Simulation summary

compound, space group, functional, result
La2YC6, C2/m, DFT (r2SCAN), ΔHf -0.3 eV/atom
La2InAlO6, P2_1/c, hybrid DFT (HSE06), calculated band gap 5.7 eV
Fe2V4O13, P21/c, r²SCAN+U, fractional change in magnetic moment per fractional change in volume 0.02; bulk modulus B 37.0 GPa
Mg2B2O5, P1, hybrid DFT (HSE06), calculated band gap 6.5 eV
Ca3Sc2ZrAs6, C2/m, DFT (r2SCAN), 3d orbital population per Sc atom (occupied states) 1.7; 4d orbital population per Zr atom (occupied states) 2.8; 4s orbital population per As atom (occupied states) 1.7; band center ε_4s − EF of occupied As states -9.77 eV; 4p orbital population per As atom (occupied states) 4.3; band center ε_4p − EF of occupied As states -1.62 eV
Mo3Mn8Ir, P3m1, DFT (r2SCAN), cell volume per atom 13 Å^3/atom
SrB2Se4, P21/c, DFT (r2SCAN), cell volume per atom 22 Å^3/atom
Y2PdCuGa4, Amm2, DFT (r2SCAN), average Bader volume of Y 15.4 Å3; average Bader volume of Pd 21.4 Å3; average Bader volume of Cu 16.9 Å3; average Bader volume of Ga 18.6 Å3
Ca2Cu2Ge3, Cmcm, DFT (r2SCAN), interband imaginary permittivity ε″ at 0.5 eV 22; interband imaginary permittivity ε″ at 0.75 eV 19; interband imaginary permittivity ε″ at 1 eV 16; interband imaginary permittivity ε″ at 1.25 eV 12; interband imaginary permittivity ε″ at 1.5 eV 9.4; interband imaginary permittivity ε″ at 2 eV 12
Ba3ZnU2O9, P-3m1, r²SCAN+U shifted to the HSE06 gap, photon energy hν at the 1 per micron onset of direct absorption 4.81 eV; calculated energy difference ΔE (absorption onset minus band gap) 1.00 eV; photon energy hν at the 10 per micron onset of direct absorption 5.34 eV; direct absorption coefficient at 589 nm 0.00 per μm; ideal solar conversion efficiency of a 0.5 micron thick PV cell without phonon-assisted absorption 0.1 %
Al3Si2O7(OH)3, P-1, DFT (r2SCAN), 2p orbital population per O atom (occupied states) 5.2; occupied O 2p band centre relative to the VBM -2.82 eV
SnW(PO4)2, C2/m, r²SCAN+U, density 5.10 g/cc
Ba3Ag2Zn, P4/mmm, DFT (r2SCAN), 5p orbital population per Ba atom (occupied states) 6.0; band center ε_5p − EF of occupied Ba states -14.29 eV; 4d orbital population per Ag atom (occupied states) 9.9; band center ε_4d − EF of occupied Ag states -4.84 eV; 3d orbital population per Zn atom (occupied states) 10; band center ε_3d − EF of occupied Zn states -7.15 eV
Sc4C2Se, Cmcm, DFT (r2SCAN), modulus of elasticity in shear 78.2 GPa; Young's modulus 192 GPa; lateral contraction ratio ν 0.22; density 4.16 g/cc; bulk modulus B 116 GPa; universal elastic anisotropy (AU) 0.16
TiAg9, C2/m, DFT (r2SCAN), mean Bader effective charge QB of Ti 1.36 e; mean Bader effective charge QB of Ag -0.15 e
V(SO4)F, P-1, r²SCAN+U, ΔHf -2.1 eV/atom
MgPtTeO6, P-31c, DFT (r2SCAN), 2p orbital population per O atom (occupied states) 5.0; occupied O 2p band centre relative to the VBM -3.56 eV
La2IrPt, Amm2, DFT (r2SCAN), D(EF) 0.49 per eV per atom
La7Pt4Au, Cm, DFT (r2SCAN), La 5d projected DOS at the Fermi level (states/eV per La atom) 0.93; La 4f projected DOS at the Fermi level (states/eV per La atom) 0.099; Pt 5d projected DOS at the Fermi level (states/eV per Pt atom) 0.085; Au 5d projected DOS at the Fermi level (states/eV per Au atom) 0.056
CsSrVO4, P2_1/m, DFT (r2SCAN), 5p orbital population per Cs atom (occupied states) 6.0; occupied Cs 5p band centre relative to the VBM -6.22 eV; 3d orbital population per V atom (occupied states) 3.0; occupied V 3d band centre relative to the VBM -2.37 eV; 2p orbital population per O atom (occupied states) 5.0; occupied O 2p band centre relative to the VBM -1.32 eV
Y4PtAu3, Pmm2, DFT (r2SCAN), unscreened Drude plasma energy 3.91 eV; minimum unscreened plasma energy over polarizations 3.08 eV; lowest plasmon frequency 12.32 eV; −ε′/ε″ (633 nm) 0.66; solar absorptance at zero transmittance 38 %; T_vis of a 10 nm film 40 %
CsYFe2Cl8, P-1, r²SCAN+U+rVV10, electron density-of-states effective mass 24 m_e; electron effective density of states (Nc) at 300 K 2.9e+21 cm^-3; energy difference from the first conduction band to the next with the same spin 0.19 eV; hole effective mass mh* 21 m_e; density-of-states mass md* for holes 12 m_e; effective density of states in the valence band at 300 K 1.1e+21 cm^-3
Sr2Cu15Ga2, R-3m, DFT (r2SCAN), absolute value of eQV_zz/h at the gallium nucleus 12.1 MHz; position of the highest-frequency peak in the gallium NQR spectrum 6.05 MHz
CuZnSb2, Amm2, DFT (r2SCAN), mean Bader effective charge QB of Cu -0.04 e; mean Bader effective charge QB of Zn 0.22 e; mean Bader effective charge QB of Sb -0.09 e
NaIn2CrF6, Fm-3m, r²SCAN+U, magnetic moment 0.3 Bohr magnetons per atom
SrO, P6_3/mmc, DFT (r2SCAN), average Bader volume of Sr 19.3 Å3; average Bader volume of O 21.4 Å3
HfNb2Ir, F-43m, DFT (r2SCAN), spectral reflectance R(λ) at 450 nm 63 %; spectral reflectance R(λ) at 550 nm 60 %; spectral reflectance R(λ) at 633 nm 59 %; spectral reflectance R(λ) at 650 nm 60 %
SrPdAu, C2/m, DFT (r2SCAN), ΔHf -0.7 eV/atom
InAlMoO6, P42nm, DFT (r2SCAN), 5s orbital population per In atom (occupied states) 0.5; occupied In 5s band centre relative to the VBM -5.60 eV; 5p orbital population per In atom (occupied states) 0.7; occupied In 5p band centre relative to the VBM -3.98 eV; 3p orbital population per Al atom (occupied states) 0.6; occupied Al 3p band centre relative to the VBM -4.42 eV
V6W5Al, Immm, DFT (r2SCAN), real part of the dielectric function at 633 nm -3.3; imaginary dielectric function ε2(633 nm) 26
Rb2CaCdBr6, P21/c, r²SCAN+rVV10, absolute value of eQV_zz/h at the calcium nucleus 0.256 MHz; position of the highest-frequency peak in the calcium NQR spectrum 0.052 MHz; principal component of the electric field gradient at the cadmium site 0.67 ×10²¹ V/m²; Cd quadrupolar asymmetry parameter ηQ 0.76
Ca2(O2)F2, C2/m, DFT (r2SCAN), principal component of the electric field gradient at the calcium site 1.65 ×10²¹ V/m²; Ca quadrupolar asymmetry parameter ηQ 0.14; absolute value of eQV_zz/h at the calcium nucleus 1.62 MHz; position of the highest-frequency peak in the calcium NQR spectrum 0.347 MHz; principal component of the electric field gradient at the oxygen site 30.1 ×10²¹ V/m²; O quadrupolar asymmetry parameter ηQ 0.06